Calculated properties

Task: estimate the DD-RSH-CAM result for SbAs₃Se₆ in Pmc2₁.
Answer: calculated band gap 0.86 eV

Q: What does hybrid DFT (HSE06) give for the (100) surface of Cd2HgS2Te in I-4m2 (8.6 Å film)?
A: The calculated band gap is 1.60 eV.